First-principles data

According to r²SCAN, SrCa5SSe3Te2 (Cm) has a hole mass (harmonic mean over directions) of 0.430 m_e and an energy of mixing from Ca6SSe3Te2 and Sr6SSe3Te2 in the C2/m structure of 13.69 meV/atom.
At the PBEsol+DMFT level, Ag substituting for Mn (AgMn) (next to 4 Al and 4 Mn) in AlCoMn2 (F-43m, cubic) (25% Ag) shows a largest lasting moment of a d shell in the paramagnet of 3.455 μB and a largest instantaneous moment of a d shell of 3.630 μB.